DFT results

## Bi3Ca2Sr2K3F20 (Amm2)
r²SCAN results
B0: 72 GPa

## MgZn5Ti12O30 (P1)
r²SCAN results
B0: 180 GPa

## V3S4 (P1)
r²SCAN results
B0: 60 GPa

## ZrTaCo4 (F-43m)
r²SCAN results
B0: 199 GPa

## NiAc2Si (Amm2)
r²SCAN results
B0: 51 GPa

## V8Al6NiMgO32 (P1)
r2SCAN+rVV10 results
B0: 62 GPa

## Ti2BO (R-3m)
r²SCAN results
B0: 222 GPa

## V3MgO4 (I4/mmm)
r2SCAN+U results
B0: 182 GPa

## Sn2O3 (Iba2)
r2SCAN+rVV10 results
B0: 41 GPa

## La6MoSb2 (P-62m)
r²SCAN results
B0: 45 GPa

## NdRuSi (P4/nmm)
r2SCAN+rVV10 results
B0: 92 GPa

## Zr3Ge2O10 (I4_1/a)
r²SCAN results
B0: 222 GPa